{"formula": "non-crystalline Ga2O3", "case": "O atom (bonded to 3 Ga; 2.55 Å from the defect) at interstitial H (charge -1; as H on metal; nearest metals Ga at 1.6 Å, Ga at 1.9 Å, Ga at 2.8 Å, Ga at 2.9 Å and Ga at 2.9 Å)", "xc": "r²SCAN", "remark": "such values missed their lab check; a learned potential made the glass; usually not the lowest form at this charge", "¹⁷O quadrupole coupling constant (C_Q) [MHz]": 6.03, "EFG tensor asymmetry": 0.17}
{"formula": "amorphous In-Zn-O with In:Zn = 1:3", "case": "O atom (bonded to 4 Zn; 3.04 Å from the defect) at an O vacancy (charge +2; the missing O was bonded to 2 In and 1 Zn; nearest metals In at 2.3 Å, Zn at 2.3 Å, In at 2.7 Å, Zn at 2.8 Å and Zn at 2.9 Å)", "xc": "r²SCAN", "remark": "not checked against measurements; a learned potential made the glass; without the cell's charged background, about 0.2 eV higher per unit of positive charge; with the core hole its sign may differ", "O 1s binding energy shift in the initial-state approximation, relative to the O mean in the pristine film [eV]": 0.54, "defect-induced initial-state shift in the O 1s binding energy of the same atom [eV]": 0.35}
{"formula": "clean (0001) surface of ruthenium", "case": "reaction [C6H13S]* + HfCl4 → Cl* + [C6H13S]HfCl3* at a full inhibitor layer of hexanethiol (bound by HexSH → C6H13S* + ½ H2; 5.7 per nm²), less one molecule per cell,, A = 1.57 nm² per cell", "xc": "optB88-vdW//r²SCAN+rVV10", "remark": "not checked against measurements", "energy of the adsorbed products relative to the separated reactants [eV]": -0.73, "ΔE, separated reactants → separated products [eV]": 2.36}
{"formula": "gaseous IrH(CO)", "case": "name: carbonylhydridoiridium", "xc": "ωB97M-V//ωB97X-D3(BJ)", "energy change of the cation on relaxation from the neutral geometry [eV]": -0.12, "E(anion, optimized) − E(anion, neutral geometry) [eV]": -0.95}
{"formula": "amorphous In-Ga-Zn-O (In:Ga:Zn = 5:1:6)", "case": "O atom (bonded to 3 In and 1 Zn at 2.05 to 2.44 Å), pristine, quenched model 2", "xc": "r²SCAN with semicore states", "remark": "such values missed their lab check; a learned potential made the glass", "¹⁷O quadrupole coupling constant (C_Q) [MHz]": -2.74}
{"formula": "InGaZnO4", "sg": "P2/m", "case": "Rh on Ga's site, with its cations ordered, net spin 2 μB at charge 0 and 1 μB at charge -1", "xc": "HSE06 + one-dimensional multiphonon theory", "remark": "other routes probably dominate; such values missed their lab check badly, and real capture can be far faster", "electron-capture cross section of the 0 charge state at 300 K, direct multiphonon process [cm²]": 3.7e-21, "electron-capture cross section of the 0 charge state at 150 K, direct multiphonon process [cm²]": 1.6e-23, "electron-capture cross section of the 0 charge state at 450 K, direct multiphonon process [cm²]": 3e-20, "electron trapping coefficient at 300 K via direct multiphonon emission, trap charge state 0 prior to capture [cm³/s]": 8.6e-14, "E_σ for electron capture near 300 K, initial charge state q = 0 [eV]": 0.16}
{"formula": "CO on amorphous Si2N2O with 1.7 NH2/nm², 3.4 OH/nm² and 3.4 NH/nm²", "case": "0.85 intact molecules per nm²", "xc": "r²SCAN+rVV10", "remark": "one small patch, and a learned potential made the glass; the surface is metastable, as it has a lower form; at best metastable, as a reacted form is lower in r2SCAN+rVV10", "net QTAIM charge of the adsorbate [e]": -0.01, "vacuum level shift ΔE_vac due to adsorption [eV]": -0.01}
{"formula": "Al/Ti-terminated D022 Al3Ti(001) with a flat, clean surface", "case": "primitive surface cell", "xc": "r²SCAN", "remark": "not checked against measurements", "share of reflected electrons that change band": 0.04}
{"formula": "an isolated pair of neutral O and Sr atoms", "case": "lowest electronic state found, relative to the separate atoms", "xc": "scalar-relativistic MP2", "remark": "not checked against measurements", "pair potential V(r) at r = 0.45 Å [eV]": 868.2, "pair potential V(r) at r = 0.5 Å [eV]": 646.7, "pair potential V(r) at r = 0.6 Å [eV]": 376.9, "pair potential V(r) at r = 0.7 Å [eV]": 221.4, "pair potential V(r) at r = 0.8 Å [eV]": 128.2, "pair potential V(r) at r = 0.9 Å [eV]": 73.77}
{"formula": "4H-SiC", "sg": "P63mc", "case": "Mg on Si's site, on the quasi-cubic site of Si, net spin 3 μB at charge +1 and 2 μB at charge 0", "xc": "HISS", "remark": "such values missed their lab check", "vertical emission energy for radiative capture of an electron by the defect in charge state +1 [eV]": 2.70, "vertical photoionization energy for electron emission from charge state 0 [eV]": 3.56, "vertical emission energy for radiative hole capture at charge state 0 [eV]": 0.12, "vertical absorption energy for exciting a valence band electron to the defect at charge +1 [eV]": 0.98}
{"formula": "an isolated pair of neutral He and F atoms", "case": "lowest electronic state found, relative to the separate atoms", "xc": "scalar-relativistic LDA", "remark": "not checked against measurements", "pair potential V(r) at r = 1.2 Å [eV]": 1.311, "pair potential V(r) at r = 1.3 Å [eV]": 0.688, "pair potential V(r) at r = 1.4 Å [eV]": 0.319, "pair potential V(r) at r = 1.5 Å [eV]": 0.110, "pair potential V(r) at r = 1.6 Å [eV]": -0.002, "pair potential V(r) at r = 1.8 Å [eV]": -0.079}
{"formula": "amorphous Al2O3 with 7.2 OH/nm²", "case": "reaction O-H* + HfCp2Me2 → O-Hf(C5H5)2Me* + CH4 (HfCp2Me2 = bis(cyclopentadienyl)dimethylhafnium), A = 1.11 nm² per cell", "xc": "HSE06-D3(BJ)//r²SCAN+rVV10", "remark": "r2SCAN+rVV10 missed its lab check on barriers; includes a surface proton's move; one patch of a glass that a learned potential made; the slab has a lower form", "E_a from the adsorbed state [eV]": 0.33}
{"formula": "Si(100)-(2×1), with one H on each dimer atom, then modified (H replaced by Cl: 0.8 per nm²)", "case": "recoil ejection of Cl from the surface, kick along the outward normal to the Cl atom, which has 1 Cl-Si bond to the surface and is outermost, 1.18 nm² cell at 0 K, one trajectory after a recoil of 5.013 eV", "xc": "r²SCAN molecular dynamics", "potential energy change at 10.17 fs [eV]": 0.86, "potential energy change at 22.44 fs [eV]": 2.00, "potential energy change at 35.64 fs [eV]": 2.87, "potential energy change at 53.24 fs [eV]": 3.63, "potential energy change at 77.44 fs [eV]": 4.00}
{"formula": "SrIn4", "sg": "I4/mmm", "case": "r2SCAN-optimized geometry", "xc": "r²SCAN", "mean Fermi velocity v_F [×10⁵ m/s]": 10.3}
{"formula": "cleavage of the SiFCl2–Br bond in gas-phase SiFCl2Br", "xc": "r²SCAN-D4//ωB97X-D3(BJ)", "remark": "not checked against measurements", "D_0 [eV]": 3.95}
{"formula": "a free-standing (001) film of 6 cation layers cut from polar orthorhombic (Pca21) HfO2", "case": "polar axis c, with 1 HCl taken up on each face per 26 Å² cell, faces named by its polarization as cut", "xc": "r²SCAN+rVV10", "remark": "not checked against measurements; the film left that phase as it relaxed, and what it became depends on the search", "slab energy in excess of the bulk crystal and free HCl at 0 K, divided by the total area of both surfaces [J/m^2]": 0.533, "formation energy relative to monoclinic P21/c bulk and gas-phase HCl at 0 K [meV per cation]": 190.2}